{"compound": "MgZn2CdS2Se2", "space_group": "Pm", "method": "PBEsol+U", "energy of mixing from MgCd3S2Se2 and MgZn3S2Se2 in the Pm structure [meV/atom]": -2.564}